Si(110):H (1 H per top Si), etch step H2O2(g) → H2O (near the surface, with no covalent bond to it) + O (on the site's own Si and its neighbour Si), with the surface's Si-Si (the named bond) parted (the first reaction of H2O2 near the Si-Si chain bond of (*Si)(*SiH)SiF2; once the site has reacted with 1 HF), 1.25 nm² slab model / HSE06-D3(BJ)//r²SCAN+rVV10 (remark: its k-points omit Γ, so the gap may be too wide) / theoretical thin-slab bandgap (before the etch step, surface states included) 2.49 eV / pre-reaction highest occupied energy level of the slab with respect to vacuum -5.75 eV / lowest unoccupied level of the slab relative to the vacuum level before reaction -3.26 eV / theoretical transition-state bandgap of the thin slab with surface states 1.97 eV / theoretical thin-slab band gap including surface states with the products adsorbed 2.49 eV